Simulation summary

r2SCAN meta-GGA predicts that Ba₃(BO₃)As (P6₃/mmc) (at T = 300 K) has a κ_L along a in a single 100 nm grain of 1.4 W m-1 K-1, a b-axis lattice thermal conductivity of a single 100 nm grain of 1.4 W m-1 K-1 and a grain-interior phonon thermal conductivity parallel to c at 100 nm grain size of 0.92 W m-1 K-1. r2SCAN+U gives BaW2O6 (C2/m) (at 600 K) a κ_L along a in a single 100 nm grain of 2.0 W m-1 K-1, a b-axis lattice thermal conductivity of a single 100 nm grain of 2.1 W m-1 K-1 and a grain-interior phonon thermal conductivity parallel to c at 100 nm grain size of 1.0 W m-1 K-1.